- Y₃Pd₄ intermetallic in #148, r2SCAN-optimized geometry: PBEsol average Fermi velocity 4.25 ×10⁵ m/s
- polar orthorhombic (Pca21) Hf0.5Zr0.5O2 with Ge on 6.25% of the cation sites and Ti on 6.25% of the cation sites, stress-free, one quasi-random Hf14Zr14Ge2Ti2O64 cell: HSE06 (remark: not checked against measurements; the polar phase is strongly distorted) calculated energy band gap (counting any defect levels) 5.02 eV
- reaction 1/2 [CoCl2]2(g) + 6 SiH2I2(g) → CoSi2(s) + 3 SiI4(g) + SiCl2(g) + 6 H2(g): r2SCAN+rVV10//rev-vdW-DF2 (remark: this method missed its lab check, putting depositions too far uphill) reaction energy (electronic) -1.58 eV, ΔrG at 200 °C, pi = 1 bar for every gas -2.96 eV, ΔrG at 300 °C, pi = 1 bar for every gas -3.20 eV, ΔrG at 400 °C, pi = 1 bar for every gas -3.46 eV
- electron-induced cleavage of a free SiCl₂(OH₂) molecule into neutral SiCl₂, the H₂O⁺ fragment ion and 2 outgoing electrons: r2SCAN-D4//ωB97X-D3(BJ) (remark: not checked against measurements) thermodynamic energy threshold E_thr at 0 K 12.85 eV
- 4H-SiC(0001), with one H on each top Si atom, reaction Si-H* + SiMe3(NMe2) → Si-SiMe3* + HNMe2 (SiMe3(NMe2) = (dimethylamino)trimethylsilane), 0.98 nm² cell, gas at 10 Pa: transition-state theory on optB88-vdW//r2SCAN+rVV10 (remark: r2SCAN+rVV10 missed its lab check on sticking probabilities; on the hexagonally stacked one of this polytype's two terraces) log10 of the site-normalized net reaction rate in s⁻¹ at 150 °C, with competing channels neglected -30.3, log10 of the site-normalized net reaction rate in s⁻¹ at 250 °C, with competing channels neglected -25.0, log10 of the site-normalized net reaction rate in s⁻¹ at 350 °C, with competing channels neglected -21.4, log10 of the site-normalized net reaction rate in s⁻¹ at 450 °C, with competing channels neglected -18.7
- amorphous In-Ga-Zn oxide (In:Ga:Zn = 3:1:1), In atom (bonded to 6 O; to 5 O without the defect; 3.04 Å from the defect) at interstitial H (charge -1; as H on metal; nearest metals In at 1.8 Å, Ga at 1.9 Å, In at 2.8 Å, In at 3.0 Å and In at 3.2 Å): r2SCAN (remark: not checked against measurements; a learned potential made the glass; usually not the lowest form at this charge; without the cell's charged background, about 0.2 eV higher per unit of positive charge; with the core hole its sign may differ) ΔEB(In 1s, initial state) with respect to the pristine-film In average -0.29 eV, initial-state ΔBE(In 1s) vs. the same atom without the defect 0.04 eV
- adsorbed WCl₅ on alpha-cristobalite SiO₂(101), 4.9 single SiOH/nm², molecular adsorption, coverage 0.61 nm⁻²: HSE06-D3//r2SCAN+rVV10 (remark: the same calculation in r2SCAN+rVV10 missed its lab check) E_ads (negative for stable adsorption) -1.18 eV
- bare copper(111), reaction Hf(OtBu)4 → Hf(OtBu)3* + OtBu* (Hf(OtBu)4 = tetrakis(tert-butoxo)hafnium) at a full inhibitor layer of pyridine (bound by pyridine → C5H4N* + ½ H2; 4.7 per nm²), less one molecule per cell,, supercell area 1.48 nm², p_gas = 10 Pa: transition-state theory on rev-vdW-DF2//r2SCAN+rVV10 (remark: not checked against measurements; a surface atom is drawn up, over an unknown barrier; from a constrained structure, not a true saddle; the final products' energy is unknown; with estimated vibrations) log10 of the site-normalized net reaction rate in s⁻¹ at 150 °C, with competing channels neglected -38.3, log10 of the site-normalized net reaction rate in s⁻¹ at 250 °C, with competing channels neglected -31.9, log10 of the site-normalized net reaction rate in s⁻¹ at 350 °C, with competing channels neglected -27.4
- 4-formula-unit SrTiO₃ perovskite supercell with 1 La substituted for Sr and 1 Al for Ti, lowest-energy ordering found, film strained +3% biaxially in the (001) plane, symmetry P1, pseudocubic axes chosen so that a ≤ b: LDA (remark: the same calculation in PBEsol on the r2SCAN+rVV10 structure missed its lab check; for one orientation of the dopants) clamped-ion permittivity ε∞,a 5.52, optical dielectric constant along the b axis 5.56, optical dielectric constant along the c axis 5.67
- ordered PbZr₀.₅Ti₀.₅O₃ in #160, Cr at the Zr position: r2SCAN number of singly occupied orbitals in the +2 charge state 0.0, number of singly occupied orbitals in the +1 charge state 1, number of singly occupied orbitals in the 0 charge state 2, number of singly occupied orbitals in the -1 charge state 3, μ_Cr in the PAW sphere at defect charge state q = +1 1.02 μB, μ_Cr in the PAW sphere at defect charge state q = 0 1.85 μB
- titanium disilicide (TiSi₂) in #70, randomly distributed C_Si substitutional defects, defect-to-lattice-site ratio 6.2:100, corresponding to 9% of the silicon positions: r2SCAN on PBEsol geometries N(EF) 0.35 states/(eV atom)
- Ti solute at the bcc Mo Σ13 (431)[-111] STGB, substitutional solute on the Mo site, 3.95 atoms nm⁻²: r2SCAN + Landauer transport (remark: this method missed its lab check on pure metals' clean boundaries; the solute hardly binds there; the solute's site lies off the boundary plane; may not be converged) RA_doped − RA_clean 0.034 fΩ m², AR 0.844 fΩ m², mean electron reflectivity 50.0 %, specific Landauer conductance (per unit area) 0.5917 ×10¹⁵ S/m²
- amorphous In₂O₃, O atom (neighbours In at 2.10 Å (which has 6 O), In at 2.11 Å (6 O), In at 2.13 Å (6 O)), sample 1, generated by quenching, no defect introduced, smeared by 1 eV, energy axis anchored to the peak position measured for ZnO: LAK with a full core hole on r2SCAN geometries (remark: such values missed their lab check; a learned potential made the glass) O K-edge absorption threshold (taken at a cross-section of 0.25 Mb) 531.31 eV, center of gravity of the O K-edge absorption from 528 to 548 eV 538.31 eV, O K-edge NEXAFS peak position (1st of 3) 532.9 eV, photon energy of O K-edge absorption peak 2 of 3 536.8 eV, O K-edge absorption peak energy (3rd of 3 peaks) 540.1 eV
- amorphous multicomponent oxide with In, Ga and Zn cations in a mole ratio of 5:1:3, O atom (bonded to 2 In and 1 Zn; 2.60 Å from the defect) at an O vacancy (charge +2; the missing O was bonded to 4 In; nearest metals In at 2.2 Å, In at 2.4 Å, In at 2.4 Å, In at 2.4 Å and Zn at 3.6 Å): r2SCAN (remark: not checked against measurements; a learned potential made the glass; without the cell's charged background, about 0.2 eV higher per unit of positive charge; with the core hole its sign may differ) ΔEB(O 1s, initial state) with respect to the pristine-film O average -0.51 eV, initial-state ΔBE(O 1s) vs. the same atom without the defect 0.34 eV
- bare cobalt(0001), reaction Hf(NMe2)4 → Hf(NMe2)3* + NMe2* (Hf(NMe2)4 = tetrakis(dimethylamido)hafnium) at a full inhibitor layer of bis(dimethylamino)dimethylsilane (bound by SiMe2(NMe2)2 → SiC6H17N2* + ½ H2; 0.7 per nm²), supercell area 1.47 nm², p_gas = 10 Pa: transition-state theory on optB88-vdW//r2SCAN+rVV10 (remark: not checked against measurements; an unconfirmed saddle; the inhibitors move aside, over an unknown barrier; with estimated vibrations) Arrhenius Ea of the reaction from the adsorbed state at 250 °C 0.52 eV, log k (base 10, k in s⁻¹) for the surface reaction from the adsorbed state at 250 °C 8.1, base-10 logarithm of the reverse rate coefficient in s⁻¹ at 250 °C 5.4, log10 of the site-normalized forward reaction rate in s⁻¹ at 250 °C, treating the reaction as irreversible 4.1
- H at an interstitial site in amorphous In-Ga-Zn oxide (In:Ga:Zn = 1:3:2 at. ratio), 168-atom supercell, sample 7: HSE06 (relaxed in HSE06) (remark: a learned potential made the glass; the activation energy is too high, to judge by measurements) effective long-range hopping barrier with the deepest site as energy zero, charge +1 1.13 eV
- amorphous Si₃N₄, surface groups: 4.3 NH₂/nm² + 4.3 NH/nm², reaction [C6H5S]* + MoCl5 → Cl* + [C6H5S]MoCl4 at a full inhibitor layer of benzenethiol (bound by PhSH + NH2* → C6H5S* + NH3; 3.4 per nm²), less one molecule per cell,, supercell area 1.16 nm², p_gas = 10 Pa: transition-state theory on r2SCAN+rVV10 (remark: not checked against measurements; from a constrained structure, not a true saddle; its edge-sharing tetrahedra may be unusually reactive; its electronic state is in doubt; one patch of a glass that a learned potential made; the slab has a lower form; with estimated vibrations) log10 of the site-normalized net reaction rate in s⁻¹ at 250 °C, with competing channels neglected -11.6, log10 of the site-normalized net reaction rate in s⁻¹ at 400 °C, with competing channels neglected -9.5, log10 of the site-normalized net reaction rate in s⁻¹ at 550 °C, with competing channels neglected -8.1
- Zn–O cleavage by H₃PO₄(aq) in Zn(OH)(H₂O)₂–OIn(OH)₂(H₂O) (In, Ga, Zn or Sn oxide model cluster, e.g. for IGZO or ITO), microsolvated by 3 extra waters, 1 mol/L etchant, metal binds the entering ligand first: PBE0-D3(BJ)/SMD//B3LYP-D4 (remark: this method missed its lab check; includes the metal's uptake of water; the metal may hold too few waters; forms with a further bridge, which can be much lower, were left out) Gibbs free energy of association of the separated reactants into the reactant complex at 25 °C -54.7 kJ mol⁻¹, Gibbs energy of activation Δ‡G for TS1 measured from the isolated reactants (formation of the Zn-O bond, 25 °C) -40.3 kJ mol⁻¹, free energy at 25 °C of the intermediate with the bond unbroken and a new non-aqua ligand on the metal centre, relative to the isolated reactants -77.2 kJ mol⁻¹, ΔG(isolated reactants → transition state 2) for cleavage of the Zn–O bond at 25 °C -53.4 kJ mol⁻¹, Gibbs free energy of the product complex relative to the separated reactants at 25 °C -62.0 kJ mol⁻¹
- bare tungsten(110), reaction SiH2(NEt2)2 → SiH(NEt2)2* + H* (SiH2(NEt2)2 = bis(diethylamino)silane), supercell area 1.13 nm², p_gas = 10 Pa: transition-state theory on rev-vdW-DF2//r2SCAN+rVV10 (remark: this method missed its lab check on sticking probabilities) base-10 logarithm of the reverse rate coefficient in s⁻¹ at 250 °C 10.1, log10 of the reaction probability at 250 °C 0.0
- [Y(H₂O)₈]³⁺(aq) + F⁻(aq) ⇌ [YF(H₂O)₇]²⁺(aq) + H₂O: ωB97M-V/C-PCM//B3LYP-D4 with no outer waters (remark: the same calculation in ωB97M-V/SMD missed its lab check) log10 K_assoc at T = 25 °C 23.3
- transfer of one N(CH₃)₂ ligand from adsorbed Al(N(CH₃)₂)I2 to the Al-terminated γ-TiAl(110) surface to leave adsorbed AlI₂: optB88-vdW//rev-vdW-DF2 (remark: the same calculation in rev-vdW-DF2 missed its lab check) activation energy from the adsorbed reactant 0.79 eV, transition-state energy relative to the gas-phase reactant -1.84 eV
- the gas-phase dissociative ionization e⁻ + SnMe3(NMe2) → SnMe2(NMe2)⁺ + CH3 + 2 e⁻: ωB97M-V//ωB97X-D3(BJ) (remark: not checked against measurements) thermodynamic energy threshold E_thr at 0 K 8.85 eV
- corundum (aluminium oxide), Ge at the Al position adjacent to an O vacancy, charge +1, atom: Al with 5 O at 1.83 to 1.93 Å, 2.0 Å from the defect: r2SCAN ground-state Bader charge of Al 2.48 e, Al Bader charge variation ΔQ with respect to the perfect lattice -0.04 e
- one W atom adsorbed on the bare (010) surface of α-MoO₃, prior to any reaction with the substrate: r2SCAN+rVV10 (remark: this method missed its lab check; an atom lies within the surface; rests on an intact structure that is metastable against reacting with the surface) atomic binding energy to the surface, referenced to the atom in vacuum (positive if bound) 7.14 eV
- gallium zinc oxide (amorphous, 1 Ga per 5 Zn), O atom (bonded to 2 Ga and 2 Zn at 1.84 to 2.13 Å), quenched structure 1, no defects: HSE06 on r2SCAN geometries (remark: such values missed their lab check; a learned potential made the glass) C_Q(¹⁷O) 0.76 MHz
- low-density amorphous InGaZnO₄ (4.75 g/cm³), O atom (neighbours Ga at 1.82 Å (which has 3 O), Ga at 1.84 Å (4 O), In at 2.27 Å (5 O); 3.22 Å from the defect) at an O vacancy (charge +1; the missing O was bonded to 1 In, 2 Ga and 1 Zn; nearest metals Ga at 1.9 Å, Ga at 2.1 Å, In at 2.3 Å, Zn at 2.5 Å and Ga at 2.9 Å): HSE06 on r2SCAN geometries (remark: not checked against measurements; a learned potential made the glass; this form is never the stable one in HSE06) A_iso(¹⁷O) -66.5 MHz, ¹⁷O hyperfine tensor eigenvalue closest to zero -54.1 MHz, oxygen-17 principal hyperfine parameter A of intermediate magnitude -55.5 MHz, largest-magnitude principal value of the ¹⁷O hyperfine tensor -89.9 MHz
- Pd15P2 in R-3, r2SCAN structure: LAK ballistic conductance per unit area across the (0001) plane 0.318 ×10¹⁵ S/m², ballistic conductance per unit area across the (10-10) plane 0.333 ×10¹⁵ S/m², ballistic conductance per unit area across the (11-20) plane 0.333 ×10¹⁵ S/m², ballistic conductance per unit area across the (10-11) plane 0.329 ×10¹⁵ S/m²
- Ni(CO)₃ adsorbate on a Ni/Si-terminated NiSi(010) slab (bulk axes b < a < c): r2SCAN+rVV10//rev-vdW-DF2 (remark: the same calculation in rev-vdW-DF2 missed its lab check) formation energy w.r.t. Ni(s) + CH₄(g) + H₂O(g) + H₂(g) 4.87 eV
- the transition state of the gas-phase abstraction Ir(acac)(CO)2 + NH2 → Ir(CH3C(O)CHC(CH2)O)(CO)2 + NH3, doublet path; acac: acetylacetonate: ωB97X-D3(BJ) imaginary frequency ν‡ (absolute value) 1776 cm-1, C–N bond length (additional bond between the reactants) 2.58 Å, Mayer bond index of the additional C–N bond joining the two reactants 0.12, Hirshfeld partial charge summed over the first reactant's atoms 0.02 e, Nα − Nβ on the first reactant fragment 0.43
- aqueous oxidation of the Si-Si bond of SiH2(OH)-SiH2PH2 (a cluster model of phosphorus-doped silicon) by peracetic acid, explicit solvation by 3 extra waters, 1 molar etchant, oxidation in more than one elementary step: LC-ωPBE-D3(BJ)/SMD//B3LYP-D4 (remark: this method missed its lab check; the change with temperature is unreliable) per-bond log10 TST rate (rate in s⁻¹) for 1 M etchant at T = 80 °C -3.6
- Al(N(CH3)2)2Cl adsorbed on Al/Ni-terminated NiAl(110): detailed balance with unit sticking on RPBE//rev-vdW-DF2 (remark: the same calculation in rev-vdW-DF2 missed its lab check on binding energies) base-10 logarithm of the desorption rate constant in s⁻¹ at 200 °C 9.6, base-10 logarithm of the desorption rate constant in s⁻¹ at 300 °C 11.4, base-10 logarithm of the desorption rate constant in s⁻¹ at 400 °C 12.6
- c-boron nitride, P at the N position adjacent to a N vacancy, most stable configuration on the diffusion path: r2SCAN (remark: not checked against measurements) relaxation volume for q = +1, EF at the VBM 9.4 Å3, relaxation volume for q = +1, EF at the CBM 10.0 Å3